* a free-standing (100) film of 6 cation layers cut from polar orthorhombic (Pca21) ZrO2, polar axis c, with 1 × (O replaced by NH) on each face per 26 Å² cell: r2SCAN+rVV10 (remark: not checked against measurements) surface formation energy (mean of both faces, relative to the crystal and free NH3 and H2O at 0 K) 2.45 J/m2, E_form referenced to monoclinic P21/c bulk and free molecular NH₃ and H₂O at 0 K 689.8 meV per cation, bulk energy of the parent phase with respect to monoclinic P21/c bulk 34.8 meV per cation, ΔE per O → NH substitution vs. the bare slab (NH₃ in, H₂O out, negative if favorable) 1.093 eV
* isolated slab with 8 metal-atom layers built from bulk P21/c Hf₀.₅Zr₀.₅O₂ in the (110) orientation, ordering: alternating Hf/Zr planes, biaxial strain: +3%, adsorbates: none: r2SCAN+rVV10 (remark: not checked against measurements) surface formation energy (mean of both faces, relative to the equally strained crystal) 1.69 J/m2, energy with respect to strain-free monoclinic bulk (P21/c) 601.1 meV per cation, parent-crystal energy at the film's strain, referenced to the bulk monoclinic P21/c phase at zero strain 65.8 meV per cation, absolute electrostatic potential energy difference between the vacuum regions on either side of the slab 0.01 eV
* unsupported (110) nanosheet comprising 8 cationic layers of orthorhombic Pca21-HfO₂, polar along c, each face carrying 3 HCl per 36 Å² surface cell: r2SCAN on r2SCAN+rVV10 geometries (remark: not checked against measurements) surface formation energy (mean of both faces, relative to the crystal and free HCl at 0 K) -0.23 J/m2, total energy referenced to the bulk monoclinic (P21/c) crystal and isolated HCl molecules at T = 0 K -4.2 meV per cation, bulk energy of the parent phase with respect to monoclinic P21/c bulk 61.7 meV per cation, ΔE_ads per HCl vs. the bare slab (exothermic if negative) -1.559 eV
* a free-standing (01-12) film of 5 cation layers cut from α (corundum, R-3c) Al2O3, indexed on a 4.8 × 4.8 × 13.0 Å cell, bare: PBEsol on r2SCAN+rVV10 geometries (remark: not checked against measurements) surface formation energy (mean of both faces) 2.23 J/m2, energy relative to the bulk α (corundum, R-3c) phase 678.1 meV per cation, absolute electrostatic potential energy difference between the vacuum regions on either side of the slab 1.77 eV
* cubic Ta(320) slab (Im-3m), stepped surface with (110) terraces, unreconstructed: RPBE on rescaled PBEsol geometries (remark: not checked against measurements) surface formation energy 2.33 J/m2; vs measured: Ta (Im-3m): mean surface energy 2.5 J/m² (solid at melting point)
* TaSi2 (P6422), (10-12) surface, outer planes as cut: Si2/Si/TaSi/Ta at depths of 0.0/0.5/0.9/1.3 Å: r2SCAN+rVV10//rev-vdW-DF2 (remark: not checked against measurements) surface formation energy (at mid-range chemical potentials) 2.22 J/m2
* freestanding anatase (I41/amd) TiO₂ (100) slab with 8 cation layers, clean surface: r2SCAN on r2SCAN+rVV10 geometries (remark: not checked against measurements) surface formation energy (mean of both faces) 0.78 J/m2, absolute electrostatic potential energy difference between the vacuum regions on either side of the slab 0.00 eV
* freestanding (11-20)-oriented film of wurtzite AlN (P63mc, 10 cation layers thick), H₂O coverage of 1 per 27 Å² on each side: r2SCAN+rVV10 (remark: this method missed its lab check) surface formation energy (mean of both faces, relative to the crystal and free H2O at 0 K) 0.91 J/m2, ΔE_ads per H₂O vs. the bare slab (exothermic if negative) -3.057 eV
* a free-standing (11-20) film of 5 cation layers cut from wurtzite (P63mc) ZnO, bare: one-shot HSE06 on r2SCAN+rVV10 orbitals and geometries (remark: not checked against measurements) surface formation energy (mean of both faces) 1.05 J/m2, energy relative to bulk wurtzite (P63mc) 379.9 meV per cation
* PtSi (Pnma), (102) surface, outer planes as cut: Pt/Pt/Si/Pt at depths of 0.0/0.6/1.2/1.3 Å, axes: 5.7 × 3.6 × 6.0 Å: RPBE//rev-vdW-DF2 (remark: not checked against measurements) surface formation energy (at mid-range chemical potentials) 1.19 J/m2
* hexagonal Co(0001) slab (P6₃/mmc), non-reconstructed: RPBE on rescaled PBEsol geometries (remark: not checked against measurements) surface formation energy 1.87 J/m2; vs measured: Co (Fm-3m): mean surface energy 2.282 J/m² (high temperature, near melting point)